First-principles data

When a neutral Mg vacancy in MgPt3 (I4/mmm) (32-atom cell, Mg-rich) is calculated with MS0 (remark: doubtful: it includes the strain energy of another functional's geometry), the ΔEf is 3.5 eV. We ran r²SCAN on a neutral Cu-on-Ag antisite in AgAu4Cu2 (Pbam) (28-atom cell) and found that its electronic density of states near the Fermi level (within about 0.4 eV) is 0.288 states/eV per atom. When Al2In2N5Sc (Imm2) is calculated with HSE06, the computed widest band gap in the vicinity of the Fermi level is 2.762 eV and the computed energy gap between occupied and unoccupied states is 2.762 eV. We ran HSE06 on Pb3Se3SnTe (P4mm) (remark: doubtful: the gap is so narrow that the bands may be crossed or inverted) and found that its computed min. direct gap is 0.177 eV. When Ag2WSe4 (I-42m) is calculated with LDA, the hole effective mass (harmonic mean over directions) is 0.718 m₀. We ran r²SCAN on Ga on the Zn site in zinc-blende ZnPo (1 in 16) (remark: doubtful: the k-mesh, or the interpolation on it, may be too coarse) and found that its substitution energy is 0.7 eV. When Fe on the Co site in AgBa2CoN (P4/mmm) (1 in 6) is calculated with r²SCAN (remark: doubtful: the cells may differ in a second way, such as a distortion that only some of them made, so their differences needn't come from the stated change), the substitution energy is -1.1 eV. We ran LC-ωPBE on Ba4BO7 (P1) (middle pair) (remark: doubtful) and found that its computed widest band gap in the vicinity of the Fermi level is 4.969 eV.